First-principles data

crystal & system & functional & remark & ground-state intrinsic atomic orbital (IAO) charge on the nitrogen atom [e] \\
\hline
Al₀.₂₅Ga₀.₇₅N capped with SiO₂ on its polar surfaces & N atom (bonded to 1 Al at 1.88 Å and 2 Ga at 1.92 to 1.93 Å; 0.0 Å from the defect's centre; 1.1 Å into the Al0.25Ga0.75N from the interface at the N face (000-1) of Al0.25Ga0.75N) at an N dangling bond (backed by two Ga and one Al) (charge 0; spin moment 1 μB; 1.1 Å into the Al0.25Ga0.75N from the interface at the N face (000-1) of Al0.25Ga0.75N) in a stack & DFT-HSE06 & one small model of the interface & -0.62 \\
a-Al₂O₃/a-InGaZnO₄ stack & added N atom (bonded to 1 N at 1.56 Å, 2 Al at 1.90 to 2.02 Å and 1 Zn at 2.15 Å; 1.1 Å into the amorphous Al2O3 from the interface) at an O vacancy with 2 N in place of 2 O beside it (charge +2; 0.6 Å into the amorphous Al2O3 from the interface) in a stack & DFT-HSE06 & one small model of the interface; includes a wider rearrangement of the stack; an unsure alignment; atoms move off their sites & -0.83 \\